Calculated properties

| crystal | space group | functional | formation energy [eV per atom] |
|---|---|---|---|
| trigonal Hf<sub>2</sub>As<sub>2</sub>S | P-3m1, No. 164 | PET-OMat-S+D3(BJ) (machine-learned potential) | -0.81 |